Crystal, Symmetry, Case, Functional, Remark, Highest Γ-point phonon frequency [cm⁻¹]
ScCu4In, "F-43m, no. 216", +0.8% uniaxial strain along [001], PBEsol, without LO-TO splitting, 313